Calculated properties

Formula & Symmetry & Theory & Remark & Mixing enthalpy with respect to P$\bar{3}$1m SrZn$_2$F$_6$ and P$\bar{3}$1m SrMg$_2$F$_6$ [meV/atom] \\
\hline
trigonal F$_6$MgSrZn & P312, No. 149 & DFT-r2SCAN & doubtful: it includes the strain energy of another functional's geometry & 0.658 \\